Calculated properties

Within MACE-MPA-0 (machine-learned potential), cesium lithium iodide (Cs2Li3I5) [C2/m] is found to have an E_form of -1.48 eV atom⁻¹.